formula  space group  system  theory  V/N [Å³/atom]
tetragonal ZnTiSc₂N  P4/mmm  [001] axis strained uniaxially by -4.5%  PBEsol  15.0
trigonal ZnCdMg₂O₄  P3m1  (0001) plane strained biaxially by +1.2%  PBEsol  13.0
trigonal Ag₂Ni₃Co  P3m1  -  MACE-MPA-0 (machine-learned potential)  13.4
trigonal GeAs₄STe₆  P3̄m1  -  LDA  25.8
tetragonal Au₃Mn₂  I4/mmm  (001) plane strained biaxially by +1%  MACE-MPA-0 (machine-learned potential)  17.2
cubic Zn₄FeLu  F4̄3m  -  r2SCAN  15.2
tetragonal InCuAu₂  I4̄m2  -  PBEsol  16.5
tetragonal Ga₂ZnIr₂Co₂Fe  P4̄m2  -  MACE-MPA-0 (machine-learned potential)  13.2